First-principles data

| Crystal | Symmetry | Case | Functional | Remark | Mean magnitude of the group velocity on the Fermi surface [10⁵ m/s] |
|---|---|---|---|---|---|
| tetragonal SnCdSe2 | P4/mmm, #123 | +2.4% [001] uniaxial strain | r²SCAN | doubtful | 6.983 |
| orthorhombic Mn2CoNi | Pmmm, #47 | - | LDA | not the ground state; doubtful | 2.123 |
| trigonal GaAlNSb | P3m1, #156 | - | PBEsol | doubtful | 7.877 |
| L12 PdAu3 | - | - | WC | doubtful | 9.122 |